| compound | symmetry | measured | theory | calculated band gap [eV] |
|---|---|---|---|---|
| Rb2PtP2 | No. 63 | - | HSE06 hybrid DFT | 1.42 |
| Mg(NH2)2 | No. 72 | - | r2SCAN+D3 | 3.21 |
| Ni3GeTe2 | No. 194 | - | GGA-PBEsol | 0.00 |
| CaZn2AsP | P3m1 | - | G0W0 with spin-orbit coupling | 1.55 |
| CaAlTaO5 | C2/c | - | HSE06 hybrid DFT | 5.58 |
| K2TlInTe4 | No. 121 | - | GGA-PBEsol | 0.35 |
| BaAg2GeSe4 | No. 23 | band gap 1.57 eV (orthorhombic) | r2SCAN+rVV10 | 0.39 |
| CaCl2-type calcium bromide | - | - | DD-r2SCANH with spin-orbit coupling | 7.38 |